Simulation summary

* amorphous InGaZnO₄ (a-InGaZnO₄), Zn atom (bonded to 4 O; 3.42 Å from the defect) at interstitial H (charge +1; as a hydroxyl; nearest metals In at 2.6 Å, In at 2.7 Å, Ga at 3.0 Å, Ga at 3.0 Å and Zn at 3.4 Å): HSE06 on r²SCAN geometries (remark: such values missed their lab check; a learned potential made the glass) electric quadrupole interaction constant C_Q(⁶⁷Zn) 25.0 MHz